At the MACE-MPA-0 (machine-learned potential) level, In2Sc4BN7 (space group I4mm) shows an enthalpy of formation of -0.83 eV/atom.
According to PET-MAD-S 1.6 (machine-learned potential), NbAg3S3Te (space group R3m) (remark: without LO-TO splitting) has a maximum zone-center phonon frequency (no LO-TO splitting) of 388 cm⁻¹.
At the MACE-MPA-0 (machine-learned potential) level, BiZrSr2O6 (space group P2_1/c) shows a VRH shear modulus G of 61.87 GPa, a VRH Young's modulus of 159.0 GPa, a νH of 0.285, a polycrystalline longitudinal sound velocity of 5.743 km/s, a polycrystalline shear wave velocity of 3.148 km/s and a Debye temperature from elastic constants of 421.8 K.
At the SevenNet-0 (machine-learned potential) level, YNaK2Cl6 (space group R-3) (-1.5% biaxial strain in the (0001) plane) shows a strain energy per atom of 1.338 meV per atom and an average in-plane stress (tensile positive) of -0.486 GPa.
At the r2SCAN level, Ta2ZrHfN4 (space group R3m) shows a crystallographic density Dx of 12.74 g/cm³, a mean distance to the closest neighbouring atom of 2.219 Å, a length of lattice vector a of 3.171 Å, a lattice constant c of 30.86 Å and an average of the 6 shortest interatomic distances from the Ta site of 2.207 Å.
At the r²SCAN+D3(BJ) level, SbOCl3 (space group C2/m) shows a calculated minimum direct band gap of 2.070 eV.
According to MEAM (force field), Ni5Mn4 (space group I4/mmm) (+3% biaxial strain in the (001) plane) (remark: not the ground state) has a strain energy per atom of 11.13 meV per atom and an average in-plane stress (tensile positive) of 4.931 GPa.
At the PET-MAD-S 1.6 (machine-learned potential) level, AlAgBaF6 (space group P312) shows a softest optical mode frequency at q = 0 (negative if unstable) of -41.20 cm⁻¹.